Calculated properties

r²SCAN run on Co3 Ge1 Mg2 (R-3m, #166) finished: heat of formation = -0.12 eV atom⁻¹
r²SCAN+rVV10 run on C3H15Cl3MnNO3P (P21) finished: Weiss constant θ = -2.9 K
r²SCAN run on Ca3 Sn2 (P4/mbm, #127) finished: minimum Sn–Sn interatomic distance = 2.91 Å, shortest Ca–Sn bond length = 3.28 Å
r²SCAN+rVV10 shifted to the HSE06 gap run on Au2 Ba1 Ge1 S1 Se3 (P1, #1) finished: theoretical absorption threshold measured from the band-gap energy = 1.05 eV, photon energy at which the direct absorption coefficient reaches 10 μm⁻¹ = 2.79 eV, α_dir(589 nm) = 0.57 per μm, limiting efficiency of a 0.5-micrometre-thick solar cell based on the direct absorption spectrum = 13.8 %
r²SCAN run on Ca1 Co4 In6 (I-42m, #121) finished: Ca 3d PDOS at E_F (states/eV/Ca atom) = 0.049, Co 3d PDOS at E_F (states/eV/Co atom) = 0.28, In 5s PDOS at E_F (states/eV/In atom) = 0.009, In 5p PDOS at E_F (states/eV/In atom) = 0.066
r²SCAN run on In1 La2 Mg1 (P4/mmm, #123) finished: C11 = 85.4 GPa, C12 = 3.4 GPa, C13 = 37.8 GPa, C33 = 53.8 GPa, C44 = 38.2 GPa, C66 = 8.7 GPa
r²SCAN run on Co1 La4 Zn3 (P4/mmm, #123) finished: interband ε_2 at 3 eV = 9.8, interband ε_2 at 5 eV = 6.0
r²SCAN+rVV10 run on C6H6CdN8O4 (C2/c) finished: splitting of the top two valence bands = 0.00 eV